{"compound": "Hf0.5Zr0.5O2 with the monoclinic P21/c structure and dual cation substitution by La (6.25%) and Ta (6.25%)", "system": "clamped to the polar phase's (001) plane at +2% biaxial strain, in its own lowest orientation, one quasi-random Hf14Zr14La2Ta2O64 cell", "method": "DFT (PBEsol)", "remark": "not checked against measurements", "orientationally averaged static dielectric constant, clamped cell": 21.2, "out-of-plane static dielectric constant at constant strain, long and twofold axes lying in the film plane": 24.5, "average high-frequency dielectric constant ε∞": 5.15, "smallest principal component of the clamped static dielectric tensor": 17.4, "intermediate principal static dielectric constant (strain-clamped)": 21.3, "largest principal static dielectric constant at fixed strain": 24.8}
{"compound": "polar orthorhombic (Pca21) HfO2 with La on 12.5% of the cation sites and F on 6.25% of the anion sites", "system": "stress-free, one quasi-random Hf28La4O60F4 cell", "method": "HSE06 hybrid DFT", "orientationally averaged static dielectric constant, clamped cell": 22.2, "κ along the long axis a (static, fixed strain)": 19.8, "εb at fixed strain (static)": 22.8, "static dielectric constant along the polar c axis at fixed strain": 23.8}
{"compound": "rutile TiO2 supercell (16 formula units) with 1 Sc and 1 V substituting for Ti atoms", "system": "lowest arrangement found, stress-free, space group Cm, the ideal rutile cell's axes a ≤ b, single domain at 0 K and fixed strain", "method": "DFT (PBEsol)", "remark": "the same calculation in r2SCAN+rVV10 missed its lab check; the cell is polar, so this may be a frozen ferroelectric's response; undoped rutile TiO2 comes out much too soft", "average static dielectric constant": 315, "static dielectric tensor component εaa": 260, "zero-frequency dielectric constant for E ∥ b": 260, "static permittivity εc": 425}
{"compound": "cell of 16 ZnO formula units in the NaCl structure with 4 Be substituting for Zn", "system": "one quasi-random cell, stress-free, space group P1, pseudocubic axes a ≤ b ≤ c, single domain at 0 K and fixed strain", "method": "DFT-LDA", "remark": "the same calculation in r2SCAN+rVV10 missed its lab check; the rock-salt cell is probably only metastable; the rock-salt cell is far from its ideal form; functionals give different forms of the rock-salt cell", "average static dielectric constant": 16.4, "static dielectric tensor component εaa": 15.5, "zero-frequency dielectric constant for E ∥ b": 14.4, "static permittivity εc": 19.5}
{"compound": "monoclinic (P21/c) ZrO2 with Y on 6.25% of the cation sites and V on 6.25% of the cation sites", "system": "stress-free, one quasi-random Zr28Y2V2O64 cell", "method": "r2SCAN meta-GGA", "orientationally averaged static dielectric constant, clamped cell": 21.9, "smallest principal component of the clamped static dielectric tensor": 17.0, "intermediate principal static dielectric constant (strain-clamped)": 23.0, "largest principal static dielectric constant at fixed strain": 25.6}
{"compound": "perovskite CaTiO3:La,Li (1 La_Ca + 1 Li_Ca per 8 f.u.)", "system": "lowest arrangement found, stress-free, space group Pm, pseudocubic axes a ≤ b ≤ c, single domain at 0 K and fixed strain", "method": "DFT (PBEsol)", "remark": "the same calculation in r2SCAN+rVV10 missed its lab check; the perovskite cell's tilts and polarity may come from its cation order; the cell is polar, so this may be a frozen ferroelectric's response; r2SCAN+rVV10 overestimates undoped CaTiO3's permittivity", "average static dielectric constant": 126, "static dielectric tensor component εaa": 160, "zero-frequency dielectric constant for E ∥ b": 167, "static permittivity εc": 51.3}
{"compound": "Sc-doped, O-deficient tetragonal ZrO2 (P42/nmc) with Sc on 12.5% of cation sites and compensating vacancies on 3.12% of O sites", "system": "clamped to the polar phase's (001) plane at +2% biaxial strain, in its own lowest orientation, one quasi-random Zr28Sc4O62 cell", "method": "DFT-LDA", "remark": "the same calculation in r2SCAN+rVV10 missed its lab check; the tetragonal cell is distorted, and is tetragonal only on average", "orientationally averaged static dielectric constant, clamped cell": 18.1, "clamped out-of-plane static dielectric constant with the c axis lying in the film plane": 19.1, "smallest principal component of the clamped static dielectric tensor": 15.5, "intermediate principal static dielectric constant (strain-clamped)": 19.4, "largest principal static dielectric constant at fixed strain": 19.6}
{"compound": "Hf0.5Zr0.5O2 with the monoclinic P21/c structure and dual cation substitution by Sr (3.12%) and W (3.12%)", "system": "stress-free, one quasi-random Hf15Zr15SrWO64 cell", "method": "DFT (PBEsol)", "orientationally averaged static dielectric constant, clamped cell": 20.3, "smallest principal component of the clamped static dielectric tensor": 16.5, "intermediate principal static dielectric constant (strain-clamped)": 21.2, "largest principal static dielectric constant at fixed strain": 23.2}
{"compound": "Pca2₁ Hf0.25Zr0.75O2 with 3.12% Ti on the cation sites", "system": "stress-free, one quasi-random Zr24Hf7TiO64 cell", "method": "r2SCAN+rVV10", "orientationally averaged static dielectric constant, clamped cell": 25.3, "κ along the long axis a (static, fixed strain)": 21.6, "εb at fixed strain (static)": 27.3, "static dielectric constant along the polar c axis at fixed strain": 26.9}
{"compound": "(001) SrTiO3/SrZrO3 perovskite SL", "system": "1 and 3 cation planes in turn, stress-free, space group Pc, pseudocubic axes a ≤ b, single domain at 0 K and fixed strain", "method": "DFT-LDA", "remark": "not checked against measurements; the cell is polar, so this may be a frozen ferroelectric's response; omits the quantum motion that keeps real SrTiO3 non-polar", "average static dielectric constant": 39.4, "static k value (out of plane)": 45.9, "static dielectric tensor component εaa": 36.2, "zero-frequency dielectric constant for E ∥ b": 36.2, "static permittivity εc": 45.9}
{"compound": "perovskite BaZrO3 with 1 Mg for Ba in 8 formula units", "system": "stress-free, space group Amm2, pseudocubic axes a ≤ b ≤ c, single domain at 0 K and fixed strain", "method": "r2SCAN+rVV10 with PBEsol's Born charges and ε∞", "remark": "this method missed its lab check; the cell is polar, so this may be a frozen ferroelectric's response", "average static dielectric constant": 33.1, "static dielectric tensor component εaa": 33.9, "zero-frequency dielectric constant for E ∥ b": 32.8, "static permittivity εc": 32.8}